formula	case	theory	remark	Al-I separation at the saddle point for the dissociating bond [Å]	imaginary frequency of the transition state (magnitude, rigid slab) [cm^-1]	q_Bader(ads) at the TS [e]	ZPE correction to the forward barrier [eV]
the reaction AlI3* → AlI2* + I* on Al-terminated Al3Ta(110) precovered with 17.9 Ta per nm²	1.4 nm² cell	rev-vdW-DF2	further bonds break past the saddle	2.77	34	-0.90	-0.01
reaction Al(acac)I* → Al(acac)* + I* on Al-terminated Ni2Al3(10-11)	acac: acetylacetonate	rev-vdW-DF2	the saddle is mainly another motion than the bond's breaking	2.65	15	-1.95	0.02